Calculated properties

compound; space group; system; method; remark; result
KTlAu2I4; I222; -; DFT (r2SCAN); doubtful; CBM effective mass 1.01 m0
InGaCl6; C2; on the lattice of InAlCl6; r2SCAN+D3(BJ); -; B_0 21 GPa
Pd3In; Pm-3m; +3.6% biaxial strain in the (110) plane, other dimensions held; DFT (r2SCAN); -; "DOS near E_F (about ±0.2 eV) 0.794 states/eV per atom; average Fermi velocity 3.523 10⁵ m/s; strain energy 40.33 meV per atom; mean biaxial stress (tension positive) 10.22 GPa"
Zn3PrBi2; P-3m1; +1.2% biaxial strain in the (0001) plane; DFT (PBEsol); -; "DOS near E_F (about ±0.2 eV) 1.547 states/eV per atom; spin polarisation near the Fermi level 79.12 %; maximum atom-resolved spin moment 2.124 μ_B; strain energy 2.195 meV per atom; mean biaxial stress (tension positive) 1.406 GPa"